DFT results

* tetragonal Ti₆Nb₇Mo₃Cu₂ (P4mm, tetragonal): DFT (r2SCAN) E_form 0.0 eV per atom